| Formula | Symmetry | Theory | Near-Fermi-level density of states (DOS, window half-width ≈ 0.4 eV) [states/eV per atom] |
|---|---|---|---|
| Ta3NbRu2 | Pm | DFT (PBEsol) | 0.804 |